First-principles data

an isolated pair of neutral S and As atoms (lowest electronic state found) was studied in scalar-relativistic r2SCAN, where its ΔE from the lowest to the next-lowest electronic configuration found at R = 0.35 Å equals 0.29 eV, its ΔE from the lowest to the next-lowest electronic configuration found at R = 0.4 Å equals 0.25 eV, its ΔE from the lowest to the next-lowest electronic configuration found at R = 0.45 Å equals 0.55 eV, its ΔE from the lowest to the next-lowest electronic configuration found at R = 0.5 Å equals 0.53 eV, its ΔE from the lowest to the next-lowest electronic configuration found at R = 0.6 Å equals 0.25 eV and its ΔE from the lowest to the next-lowest electronic configuration found at R = 0.7 Å equals 0.95 eV.

polar orthorhombic (Pca21) ZrO<sub>2</sub> with Y on 6.25% of the cation sites and compensating vacancies on 1.56% of the O sites ((001) film, biaxial strain ε = -2%, one quasi-random cation arrangement in a Zr<sub>30</sub>Y<sub>2</sub>O<sub>63</sub> cell) was studied in r²SCAN (remark: not checked against measurements), where its lattice parameter a equals 5.190 angstrom, its unit-cell parameter b equals 4.986 angstrom and its c equals 5.194 angstrom.

Within r²SCAN, Ni segregant at the Ti-terminated Ir(111)/TiN(111) coincidence interface (one impurity atom per 1.02 nm², near-coincidence match of 16:13 surface cells, in-plane rotation 13.9°, misfit accommodated by straining TiN 0.8% and 0.8%) (remark: not checked against measurements; an idealized interface, with no sites tried inside the TiN; the conductor would break within itself first) is found to have a solute segregation energy to the free Ir fracture surface relative to a substitutional site in bulk Ir (negative if bound) of -0.27 eV.

Within RPBE-D3//r2SCAN+rVV10, MnCp2 adsorbed on α-cristobalite SiO2(101) with 4.9 single silanols per nm² (molecular adsorption, coverage 0.61 nm⁻²) (remark: the same calculation in r2SCAN+rVV10 missed its lab check) is found to have an adsorption energy E<sub>ads</sub> (negative = exothermic) of -0.80 eV.

PO(ads) → O(ads) + P(ads) on γ-TiAl(110) (Al-terminated) was studied in harmonic transition-state theory on optB88-vdW//rev-vdW-DF2 (remark: the same calculation in rev-vdW-DF2 missed its lab check on barriers), where its log10 of the forward rate constant in s⁻¹ at 200 °C equals 12.7, its log10 of the forward rate constant in s⁻¹ at 300 °C equals 12.7, its log10 of the forward rate constant in s⁻¹ at 400 °C equals 12.7 and its log10(k<sub>rev</sub>/s⁻¹) at 300 °C, per site at unit coverages equals -4.9.

Within HSE06 on r2SCAN geometries, a Ga atom (bonded to 5 O; 2.88 Å from the defect) at an O vacancy holding two H (charge 0; as two H on metals; the missing O was bonded to 2 Ga and 2 Zn; nearest metals Zn at 1.8 Å, Ga at 2.0 Å, Ga at 2.1 Å, Zn at 2.3 Å and Ga at 3.3 Å) in amorphous Ga-Zn oxide (Ga:Zn = 5:1) (remark: such values missed their lab check; a learned potential made the glass) is found to have a ⁷¹Ga quadrupole coupling constant (C_Q) of -21.6 MHz.

NF<sub>3</sub> on Si<sub>0.5</sub>Ge<sub>0.5</sub>(100)-(2×1):Cl, one Cl on every dimer atom (coverage 0.82 per nm², reacted: split into NF (on Ge and Si), F (on Si) and F (on Ge), 2 F-N bonds opened) was studied in rev-vdW-DF2//r2SCAN+rVV10 (remark: not checked against measurements; one random arrangement of the alloy; other products may be lower), where its reactive adsorption energy relative to the gas-phase molecule (negative = exothermic) equals -4.65 eV.

Within PBE0-D3(BJ) on r2SCAN+rVV10 geometries, one Kr atom in hydrogenated amorphous silicon carbonitride (SiCN:H) with 39% H (modelled as Si36N22C28H54) (at one cell's bottleneck, centred 2 Å from the nearest atom of the undisturbed glass, closest contact Kr to H 2.26 Å) (remark: not checked against measurements; the glass is a bond-switching model) is found to have an energy barrier for permeation from the gas phase to the highest saddle point on the most favourable path through the glass of 0.78 eV and a diffusion activation energy E<sub>D</sub> (maximum along the most favourable pathway through the glass, measured from the most stable site) of 0.84 eV.

Within PBE0-D3(BJ) on r2SCAN+rVV10 geometries, one N2 molecule in Si<sub>42</sub>C<sub>10</sub>O<sub>64</sub> model of amorphous silicon oxycarbide containing 9 at.% carbon and no hydrogen (remark: not checked against measurements; the glass is a bond-switching model; for the intact gas, which may also react with the glass) is found to have a solution energy E<sub>sol</sub> at the lowest-energy site (gas-phase reference, negative = bound, median over 5 simulation cells) of -0.30 eV.

Interstitial Mo in diamond cubic Si (space group Fd-3m) (charge +1, spin 1/2, about C3v symmetry, nucleus: Si with 4 Si at 2.35 to 2.36 Å, 4.5 Å from the atom with the most spin, mean of 6 alike) was studied in HSE (remark: sensitive to the k-mesh; the isotropic part lacks core polarization), where its weakest principal silicon-29 hyperfine coupling equals 4.21 MHz, its middle principal silicon-29 HFC value by magnitude equals 4.45 MHz and its largest-magnitude principal component of A(²⁹Si) equals 5.29 MHz.

polar orthorhombic (Pca21) HfO2 with Dy on 6.25% of the cation sites and compensating vacancies on 1.56% of the O sites (stress-free, one quasi-random Hf30Dy2O63 cell) was studied in HSE (remark: not checked against measurements), where its average ion-clamped dielectric constant ε<sub>∞</sub> equals 4.37.

O at the (10-13)[1-210] symmetric tilt grain boundary in hcp Ru (one solute atom per 0.67 nm²) was studied in GGA-PBEsol (remark: only its sign in r2SCAN was checked against measurements), where its effect of solute on work of separation, per solute atom, Rice-Wang (positive = cohesion-enhancing, negative = embrittling), ground-state solute site on either fracture surface equals -3.36 eV.

A surface Mo atom (bonded to 10 Mo, and to O of the adsorbate; 0.2 Å above the adsorbate-free surface's top heavy atom) beside intact adsorbed benzaldehyde on adsorbate-free Mo(110) (at a coverage of 0.89/nm²) was studied in r2SCAN ΔSCF on r2SCAN+rVV10 geometries (remark: its lab check passed, but had no case like this), where its Mo 3d5/2 binding energy (referenced to the Fermi level, calibrated to one measured line) equals 228.18 eV, its XPS chemical shift of Mo 3d5/2 from the substrate component equals 0.28 eV, its initial-state component of the Mo 3d5/2 binding energy shift with respect to the substrate line equals 0.41 eV and its final-state contribution to the Mo 3d5/2 core-level shift relative to the substrate peak equals -0.13 eV.

gaseous Ru(OH) (name: hydroxoruthenium) was studied in ωB97M-V//ωB97X-D3(BJ), where its ground-state spin multiplicity (2S + 1) equals 4.

An O atom (bonded to 1 In, 1 Ga and 1 Zn; to 2 In, 1 Ga and 1 Zn without the defect; 3.02 Å from the defect) at an O vacancy (charge +2; the missing O was bonded to 3 Ga; nearest metals Ga at 2.5 Å, Ga at 2.7 Å, Ga at 3.3 Å, Zn at 3.3 Å and Zn at 3.4 Å) in amorphous In-Ga-Zn-O (In:Ga:Zn = 1:2:1) was studied in r²SCAN (remark: not checked against measurements; a learned potential made the glass; includes a lasting rearrangement of the glass; without the cell's charged background, about 0.2 eV higher per unit of positive charge; with the core hole its sign may differ), where its initial-state O 1s binding energy relative to the average for oxygen in the defect-free film equals 0.61 eV and its initial-state contribution to the O 1s binding energy shift, referenced to the same atom with no defect present equals 0.20 eV.

Within r²SCAN, vacancy-mediated migration of Al in zirconium diboride (space group P6/mmm) (on the Zr sublattice, in a pair with one Zr vacancy) is found to have a Q<sub>Bader</sub>(Al), lowest-energy state of 2.28 e, a magnetic moment of Al in the lowest-energy state of 0.0 μ_B, a ground-state relaxation volume of -8.3 Å^3 and a nearest aluminum-boron separation in the lowest-energy state of 2.41 angstrom.